## TaSi (space group Cmmm)
PBE results
density of states within about 0.2 eV of the Fermi energy: 0.415 states/eV per atom
mean Fermi velocity ⟨vF⟩: 8.207 10⁵ m/s
Hill-averaged shear modulus GH: 88.10 GPa
Young's modulus (Voigt–Reuss–Hill average): 227.3 GPa
Voigt-Reuss-Hill Poisson ratio ν_VRH: 0.290
isotropic aggregate VP: 5.212 km s⁻¹